Calculated properties

r²SCAN run on Ti6Nb3FeRu2 (Cmmm), -4.5% uniaxial strain along [100], other dimensions held finished: mean nearest-neighbor separation = 2.606 Å, minimum first-shell coordination distance d_min of Ru = 2.549 Å, longest Ru–X distance (X = first-shell neighbor) = 2.660 Å
GGA-PBEsol run on PbW3 (Pm-3n), with the lattice vectors of W3Ge finished: compression modulus = 405 GPa
GW (G₀W₀@r2SCAN) run on C8H9NSe (P-1) finished: computed min. direct gap = 4.256 eV
r2SCAN+D3(BJ) run on sulfur (S) (P21/c), under biaxial strain of +2% in the (010) plane, other dimensions fixed (remark: doubtful) finished: hole conductivity effective mass (directional harmonic mean) = 1.709 mₑ
HSE06+D3(BJ) run on SSe3Sn3Te2 (P3m1) finished: density of states N(E) averaged over approximately EF ± 0.2 eV = 0.120 states/eV per atom
HSE run on barium bismuthate (BaBiO3) (Pm-3m), under 3 GPa pressure (remark: doubtful: the cells may differ in a second way, such as a distortion that only some of them made, so their differences needn't come from the stated change) finished: density of states N(E) averaged over approximately EF ± 0.4 eV = 0.111 states/eV per atom
r²SCAN run on Tl3NaS2 (P-4m2) finished: calculated density = 6.351 g/cm3, mean nearest-neighbor separation = 3.071 Å, unit cell dimension a = 5.021 Å, length of lattice vector c = 7.264 Å, Tl-site bond distance averaged over the first neighbor shell = 3.354 Å
SevenNet-0 (machine-learned potential) run on Hf2Ru3N5 (I4/mmm) (remark: without LO-TO splitting) finished: maximum zone-center phonon frequency (no LO-TO splitting) = 675 cm-1
GGA-PBEsol run on Co2GeSi (Cm), -1.6% axial strain in the [001] direction finished: density of states N(E) averaged over approximately EF ± 0.2 eV = 0.560 states/eV per atom, strain energy = 3.248 meV/atom, stress along the uniaxial loading direction (positive for tension) = -5.292 GPa
GGA-PBEsol run on Ba2BiN4V (P4mm) (remark: doubtful) finished: formation enthalpy = -0.53 eV atom⁻¹
r2SCAN+D3(BJ) run on Hf2S10Sn2Zr (P-3m1) finished: calculated density = 4.930 g/cm3, mean nearest-neighbor separation = 2.553 Å, unit cell dimension a = 3.645 Å, length of lattice vector c = 29.46 Å, average distance from the S site to its 3 nearest neighbors = 2.553 Å
evGW@r2SCAN run on SiSn (I-4), (001) plane strained biaxially by +1.6% finished: computed min. direct gap = 1.338 eV